First-principles data

tetragonal Ta3Fe (P4/mmm, tetragonal) by r²SCAN → permittivity at 633 nm (ε1) -5.1, permittivity at 633 nm (ε2) 22